Within HSE, In4AlN3Sb2 (Imm2) is found to have a density of states within about 0.2 eV of the Fermi level of 0.155 states/eV per atom.
tetragonal Cd-Ti-Rh compound Cd3TiRh4 (#123) was studied in TM, where its density of states within about 0.2 eV of the Fermi level equals 0.452 states/eV per atom.
Ca2La2Ir (P4/mmm) was studied in r2SCAN+rVV10, where its density of states within about 0.2 eV of the Fermi level equals 0.764 states/eV per atom.
Within HSE12, RuRh3Pt4 (P4/mmm) is found to have a density of states within about 0.2 eV of the Fermi level of 0.698 states/eV per atom.